Calculated properties

CaCu2O4 (space group I4_1/a) by Boltzmann equation in the hybrid HSE06 => ratio of coherences' conductivity κ_C to total lattice thermal conductivity at room temperature (Boltzmann equation, HSE06) 2.40 %, κ_L,max/κ_L,min (HSE06, 300 K) 1.5, HSE06 lattice thermal conductivity along the least conductive direction at room temperature 12.82 W m⁻¹ K⁻¹, mean phonon Γ/ω (HSE06, 300 K) 1.0 %, direction-averaged lattice thermal conductivity κ_lat at room temperature from the HSE06 phonon BTE 14.79 W m⁻¹ K⁻¹
Ba3Cu2O5 (space group Immm) by Boltzmann equation in the hybrid HSE06 => ratio of coherences' conductivity κ_C to total lattice thermal conductivity at room temperature (Boltzmann equation, HSE06) 8.06 %, mean frequency-normalised phonon linewidth at room temperature from HSE06 Boltzmann transport 3.46 %
Ca5V3O13 (space group P6_3/m) by Boltzmann equation in the hybrid HSE06 => ratio of coherences' conductivity κ_C to total lattice thermal conductivity at room temperature (Boltzmann equation, HSE06) 33.00 %, mean frequency-normalised phonon linewidth at room temperature from HSE06 Boltzmann transport 3.60 %
Y2O2S (space group Immm) by Boltzmann equation in the hybrid HSE06 => ratio of coherences' conductivity κ_C to total lattice thermal conductivity at room temperature (Boltzmann equation, HSE06) 1.37 %, anisotropy factor κ_lat(max)/κ_lat(min) at room temperature from the BTE with the HSE06 hybrid functional 2.45, smallest principal value of the HSE06 BTE lattice thermal conductivity tensor at room temperature 5.88 W m⁻¹ K⁻¹, mean frequency-normalised phonon linewidth at room temperature from HSE06 Boltzmann transport 1.82 %, directionally averaged HSE06 κ_L at room temperature 10.9 W m⁻¹ K⁻¹
GeB2O5 (space group P2_1) by Boltzmann equation in the hybrid HSE06 => ratio of coherences' conductivity κ_C to total lattice thermal conductivity at room temperature (Boltzmann equation, HSE06) 2.48 %, anisotropy factor κ_lat(max)/κ_lat(min) at room temperature from the BTE with the HSE06 hybrid functional 1.61, HSE06 lattice thermal conductivity along the least conductive direction at room temperature 11.5 W m⁻¹ K⁻¹, mean frequency-normalised phonon linewidth at room temperature from HSE06 Boltzmann transport 0.60 %, direction-averaged lattice thermal conductivity κ_lat at room temperature from the HSE06 phonon BTE 14.25 W m⁻¹ K⁻¹
ordered Ge0.125Si0.875 (space group P-43m) by Boltzmann equation in the hybrid HSE06 => ratio of coherences' conductivity κ_C to total lattice thermal conductivity at room temperature (Boltzmann equation, HSE06) 0.34 %, anisotropy factor κ_lat(max)/κ_lat(min) at room temperature from the BTE with the HSE06 hybrid functional 1.00, smallest principal value of the HSE06 BTE lattice thermal conductivity tensor at room temperature 70.88 W m⁻¹ K⁻¹, mean frequency-normalised phonon linewidth at room temperature from HSE06 Boltzmann transport 0.30 %, directionally averaged HSE06 κ_L at room temperature 70.9 W m⁻¹ K⁻¹
Y3CuSnS7 (space group P63) by Boltzmann equation in the hybrid HSE06 => ratio of coherences' conductivity κ_C to total lattice thermal conductivity at room temperature (Boltzmann equation, HSE06) 16.89 %, κ_L,max/κ_L,min (HSE06, 300 K) 1.2, HSE06 lattice thermal conductivity along the least conductive direction at room temperature 1.15 W m⁻¹ K⁻¹, mean phonon Γ/ω (HSE06, 300 K) 2.3 %, direction-averaged lattice thermal conductivity κ_lat at room temperature from the HSE06 phonon BTE 1.25 W m⁻¹ K⁻¹
Cu2FeSiSe4 (space group I-42m) by Boltzmann equation in the hybrid HSE06 => ratio of coherences' conductivity κ_C to total lattice thermal conductivity at room temperature (Boltzmann equation, HSE06) 2.45 %, mean frequency-normalised phonon linewidth at room temperature from HSE06 Boltzmann transport 2.16 %
ordered CuInSe1.5S0.5 (space group C2) by Boltzmann equation in the hybrid HSE06 => ratio of coherences' conductivity κ_C to total lattice thermal conductivity at room temperature (Boltzmann equation, HSE06) 1.84 %, anisotropy factor κ_lat(max)/κ_lat(min) at room temperature from the BTE with the HSE06 hybrid functional 1.15, smallest principal value of the HSE06 BTE lattice thermal conductivity tensor at room temperature 5.29 W m⁻¹ K⁻¹, mean phonon Γ/ω (HSE06, 300 K) 3.1 %, direction-averaged lattice thermal conductivity κ_lat at room temperature from the HSE06 phonon BTE 5.60 W m⁻¹ K⁻¹
LaZnAlP2O (space group Pmn2_1) by Boltzmann equation in the hybrid HSE06 => ratio of coherences' conductivity κ_C to total lattice thermal conductivity at room temperature (Boltzmann equation, HSE06) 5.78 %, anisotropy factor κ_lat(max)/κ_lat(min) at room temperature from the BTE with the HSE06 hybrid functional 2.12, smallest principal value of the HSE06 BTE lattice thermal conductivity tensor at room temperature 2.37 W m⁻¹ K⁻¹, mean frequency-normalised phonon linewidth at room temperature from HSE06 Boltzmann transport 3.05 %, directionally averaged HSE06 κ_L at room temperature 3.5 W m⁻¹ K⁻¹
YNb3O6 (space group Cm) by Boltzmann equation in the hybrid HSE06 => ratio of coherences' conductivity κ_C to total lattice thermal conductivity at room temperature (Boltzmann equation, HSE06) 2.32 %, anisotropy factor κ_lat(max)/κ_lat(min) at room temperature from the BTE with the HSE06 hybrid functional 1.21, smallest principal value of the HSE06 BTE lattice thermal conductivity tensor at room temperature 6.96 W m⁻¹ K⁻¹, mean frequency-normalised phonon linewidth at room temperature from HSE06 Boltzmann transport 1.35 %, directionally averaged HSE06 κ_L at room temperature 7.7 W m⁻¹ K⁻¹
NiWO4 (space group P2/c) by Boltzmann equation in the hybrid HSE06 => ratio of coherences' conductivity κ_C to total lattice thermal conductivity at room temperature (Boltzmann equation, HSE06) 3.89 %, mean frequency-normalised phonon linewidth at room temperature from HSE06 Boltzmann transport 1.76 %
Zn4OS3 (space group P-43m) by Boltzmann equation in the hybrid HSE06 => ratio of coherences' conductivity κ_C to total lattice thermal conductivity at room temperature (Boltzmann equation, HSE06) 1.68 %, anisotropy factor κ_lat(max)/κ_lat(min) at room temperature from the BTE with the HSE06 hybrid functional 1.00, smallest principal value of the HSE06 BTE lattice thermal conductivity tensor at room temperature 21.01 W m⁻¹ K⁻¹, mean frequency-normalised phonon linewidth at room temperature from HSE06 Boltzmann transport 2.39 %, directionally averaged HSE06 κ_L at room temperature 21.0 W m⁻¹ K⁻¹
FeCrO3 (space group Pna2_1) by Boltzmann equation in the hybrid HSE06 => ratio of coherences' conductivity κ_C to total lattice thermal conductivity at room temperature (Boltzmann equation, HSE06) 4.41 %, mean frequency-normalised phonon linewidth at room temperature from HSE06 Boltzmann transport 0.88 %
CaNiCo2O6 (space group Cmcm) by Boltzmann equation in the hybrid HSE06 => ratio of coherences' conductivity κ_C to total lattice thermal conductivity at room temperature (Boltzmann equation, HSE06) 1.00 %, anisotropy factor κ_lat(max)/κ_lat(min) at room temperature from the BTE with the HSE06 hybrid functional 6.64, smallest principal value of the HSE06 BTE lattice thermal conductivity tensor at room temperature 8.67 W m⁻¹ K⁻¹, mean frequency-normalised phonon linewidth at room temperature from HSE06 Boltzmann transport 0.40 %, directionally averaged HSE06 κ_L at room temperature 38.9 W m⁻¹ K⁻¹
Ca2Sn3O8 (space group C2/m) by Boltzmann equation in the hybrid HSE06 => ratio of coherences' conductivity κ_C to total lattice thermal conductivity at room temperature (Boltzmann equation, HSE06) 2.73 %, anisotropy factor κ_lat(max)/κ_lat(min) at room temperature from the BTE with the HSE06 hybrid functional 1.82, smallest principal value of the HSE06 BTE lattice thermal conductivity tensor at room temperature 6.95 W m⁻¹ K⁻¹, mean frequency-normalised phonon linewidth at room temperature from HSE06 Boltzmann transport 1.32 %, directionally averaged HSE06 κ_L at room temperature 10.2 W m⁻¹ K⁻¹
CaTi2O4 (space group Cmcm) by Boltzmann equation in the hybrid HSE06 => ratio of coherences' conductivity κ_C to total lattice thermal conductivity at room temperature (Boltzmann equation, HSE06) 3.95 %, mean frequency-normalised phonon linewidth at room temperature from HSE06 Boltzmann transport 1.45 %
LiCaN (space group Pnma) by Boltzmann equation in the hybrid HSE06 => ratio of coherences' conductivity κ_C to total lattice thermal conductivity at room temperature (Boltzmann equation, HSE06) 4.50 %, anisotropy factor κ_lat(max)/κ_lat(min) at room temperature from the BTE with the HSE06 hybrid functional 1.79, smallest principal value of the HSE06 BTE lattice thermal conductivity tensor at room temperature 6.84 W m⁻¹ K⁻¹, mean frequency-normalised phonon linewidth at room temperature from HSE06 Boltzmann transport 1.97 %, directionally averaged HSE06 κ_L at room temperature 9.16 W m⁻¹ K⁻¹
ScHO (space group P2_1/c) by Boltzmann equation in the hybrid HSE06 => ratio of coherences' conductivity κ_C to total lattice thermal conductivity at room temperature (Boltzmann equation, HSE06) 1.14 %, anisotropy factor κ_lat(max)/κ_lat(min) at room temperature from the BTE with the HSE06 hybrid functional 2.08, smallest principal value of the HSE06 BTE lattice thermal conductivity tensor at room temperature 18.07 W m⁻¹ K⁻¹, mean frequency-normalised phonon linewidth at room temperature from HSE06 Boltzmann transport 1.04 %, directionally averaged HSE06 κ_L at room temperature 28.2 W m⁻¹ K⁻¹
SrV2O5 (space group Pmmn) by Boltzmann equation in the hybrid HSE06 => ratio of coherences' conductivity κ_C to total lattice thermal conductivity at room temperature (Boltzmann equation, HSE06) 4.17 %, mean frequency-normalised phonon linewidth at room temperature from HSE06 Boltzmann transport 1.67 %
scheelite CaWO4 by Boltzmann equation in the hybrid HSE06 => ratio of coherences' conductivity κ_C to total lattice thermal conductivity at room temperature (Boltzmann equation, HSE06) 14.65 %, anisotropy factor κ_lat(max)/κ_lat(min) at room temperature from the BTE with the HSE06 hybrid functional 1.05, smallest principal value of the HSE06 BTE lattice thermal conductivity tensor at room temperature 2.30 W m⁻¹ K⁻¹, mean frequency-normalised phonon linewidth at room temperature from HSE06 Boltzmann transport 3.17 %, directionally averaged HSE06 κ_L at room temperature 2.4 W m⁻¹ K⁻¹; vs expt.: thermal conductivity = 4.6 W/(m K) (single crystal)
Pt2TiO6 (space group P2_12_12) by Boltzmann equation in the hybrid HSE06 => ratio of coherences' conductivity κ_C to total lattice thermal conductivity at room temperature (Boltzmann equation, HSE06) 5.12 %, anisotropy factor κ_lat(max)/κ_lat(min) at room temperature from the BTE with the HSE06 hybrid functional 1.20, smallest principal value of the HSE06 BTE lattice thermal conductivity tensor at room temperature 9.05 W m⁻¹ K⁻¹, mean frequency-normalised phonon linewidth at room temperature from HSE06 Boltzmann transport 1.78 %, directionally averaged HSE06 κ_L at room temperature 9.8 W m⁻¹ K⁻¹
tetragonal LaVO4 (space group I41/amd) by Boltzmann equation in the hybrid HSE06 => ratio of coherences' conductivity κ_C to total lattice thermal conductivity at room temperature (Boltzmann equation, HSE06) 4.00 %, anisotropy factor κ_lat(max)/κ_lat(min) at room temperature from the BTE with the HSE06 hybrid functional 1.52, smallest principal value of the HSE06 BTE lattice thermal conductivity tensor at room temperature 6.68 W m⁻¹ K⁻¹, mean phonon Γ/ω (HSE06, 300 K) 1.7 %, directionally averaged HSE06 κ_L at room temperature 7.83 W m⁻¹ K⁻¹
orthorhombic MgSnN2 by Boltzmann equation in the hybrid HSE06 => ratio of coherences' conductivity κ_C to total lattice thermal conductivity at room temperature (Boltzmann equation, HSE06) 0.20 %, anisotropy factor κ_lat(max)/κ_lat(min) at room temperature from the BTE with the HSE06 hybrid functional 1.09, smallest principal value of the HSE06 BTE lattice thermal conductivity tensor at room temperature 44.91 W m⁻¹ K⁻¹, mean frequency-normalised phonon linewidth at room temperature from HSE06 Boltzmann transport 0.36 %, directionally averaged HSE06 κ_L at room temperature 46.7 W m⁻¹ K⁻¹
Pt2Ga2O7 (space group P2/m) by Boltzmann equation in the hybrid HSE06 => ratio of coherences' conductivity κ_C to total lattice thermal conductivity at room temperature (Boltzmann equation, HSE06) 3.99 %, κ_L,max/κ_L,min (HSE06, 300 K) 3.2, HSE06 lattice thermal conductivity along the least conductive direction at room temperature 7.06 W m⁻¹ K⁻¹, mean phonon Γ/ω (HSE06, 300 K) 1.2 %, direction-averaged lattice thermal conductivity κ_lat at room temperature from the HSE06 phonon BTE 12.67 W m⁻¹ K⁻¹
AlVO4 (space group P-1) by Boltzmann equation in the hybrid HSE06 => ratio of coherences' conductivity κ_C to total lattice thermal conductivity at room temperature (Boltzmann equation, HSE06) 7.74 %, anisotropy factor κ_lat(max)/κ_lat(min) at room temperature from the BTE with the HSE06 hybrid functional 1.36, HSE06 lattice thermal conductivity along the least conductive direction at room temperature 7.10 W m⁻¹ K⁻¹, mean frequency-normalised phonon linewidth at room temperature from HSE06 Boltzmann transport 1.26 %, direction-averaged lattice thermal conductivity κ_lat at room temperature from the HSE06 phonon BTE 8.44 W m⁻¹ K⁻¹
Ba2CuO3 (space group Immm) by Boltzmann equation in the hybrid HSE06 => ratio of coherences' conductivity κ_C to total lattice thermal conductivity at room temperature (Boltzmann equation, HSE06) 4.46 %, mean frequency-normalised phonon linewidth at room temperature from HSE06 Boltzmann transport 3.28 %
Nb2O5 (space group C2) by Boltzmann equation in the hybrid HSE06 (remark: relaxed again into space group C2/m, with a volume 57% larger than its try's) => ratio of coherences' conductivity κ_C to total lattice thermal conductivity at room temperature (Boltzmann equation, HSE06) 15.74 %, anisotropy factor κ_lat(max)/κ_lat(min) at room temperature from the BTE with the HSE06 hybrid functional 2.35, smallest principal value of the HSE06 BTE lattice thermal conductivity tensor at room temperature 1.80 W m⁻¹ K⁻¹, mean frequency-normalised phonon linewidth at room temperature from HSE06 Boltzmann transport 7.07 %, directionally averaged HSE06 κ_L at room temperature 3.4 W m⁻¹ K⁻¹; vs expt.: Nb2O5 (amorphous): thermal conductivity = 1.1 W/(m K) (film, 298 K, after heating to 500 C, picosecond thermoreflectance)
LiCo4GaO8 (space group R-3m) by Boltzmann equation in the hybrid HSE06 => ratio of coherences' conductivity κ_C to total lattice thermal conductivity at room temperature (Boltzmann equation, HSE06) 1.16 %, anisotropy factor κ_lat(max)/κ_lat(min) at room temperature from the BTE with the HSE06 hybrid functional 1.04, smallest principal value of the HSE06 BTE lattice thermal conductivity tensor at room temperature 60.29 W m⁻¹ K⁻¹, mean frequency-normalised phonon linewidth at room temperature from HSE06 Boltzmann transport 0.30 %, directionally averaged HSE06 κ_L at room temperature 61.1 W m⁻¹ K⁻¹
Co2(TeO3)F2 (space group Pnma) by Boltzmann equation in the hybrid HSE06 => ratio of coherences' conductivity κ_C to total lattice thermal conductivity at room temperature (Boltzmann equation, HSE06) 14.72 %, mean frequency-normalised phonon linewidth at room temperature from HSE06 Boltzmann transport 2.78 %